DFT results

r2SCAN run on GaAs (gallium arsenide) [F-43m], Ni in an interstitial site at the Ga core of the perfect 60° dislocation, Burgers vector 1/2⟨110⟩, line along ⟨110⟩, glide plane (111), core structure: glide set, with a 5/7 ring and a single period, one defect per 16.0 Å of line finished: nearest-neighbor distance of Ni at the dislocation core, charge state 0 = 2.38 Å, Löwdin atomic charge of Ni at the dislocation core (defect charge state 0) = 0.59 e, distance r from the core center, most stable site, charge state 0 = 1.4 Å, Voronoi excess volume, before segregation, of its most favourable core site at charge 0 = 4.3 %